scalar-relativistic CCSD(T) run on strontium–technetium neutral-atom pair in isolation, lowest electronic state found, head-on collision, by centre-of-mass energy (remark: not checked against measurements; less sure, as one determinant describes the pair poorly) finished: apsis of the collision at 1 eV = 2.101 Å, apsis of the collision at 3 eV = 1.888 Å
scalar-relativistic Hartree-Fock run on neutral Lu atom interacting with a second neutral Lu atom in vacuum, lowest electronic state found, head-on collision, by centre-of-mass energy (remark: not checked against measurements) finished: apsis of the collision at 1000 eV = 0.744 Å, apsis of the collision at 3000 eV = 0.567 Å
scalar-relativistic r2SCAN run on tantalum–mercury neutral-atom pair in isolation, lowest electronic state found, head-on collision, by centre-of-mass energy (remark: not checked against measurements; lacks spin-orbit coupling, which matters here) finished: apsis of the collision at 1 eV = 2.256 Å, apsis of the collision at 3 eV = 2.072 Å, apsis of the collision at 10 eV = 1.813 Å, apsis of the collision at 30 eV = 1.549 Å, apsis of the collision at 100 eV = 1.259 Å